DFT results

When PbSe (Fm-3m) is measured, the zone-centre LO phonon is 133 cm⁻¹ (NaCl type, 300 K).
Q: What does r2SCAN+rVV10 and r2SCAN give for rocksalt lead monoselenide in Fm3̄m?
A: The centre of the most intense infrared absorption band is 44 cm⁻¹, the absolute infrared intensity of the most intense band is 1206 km/mol, the summed IR intensity ΣI_IR is 1206 km/mol and the highest polar longitudinal optical phonon frequency is 148 cm⁻¹.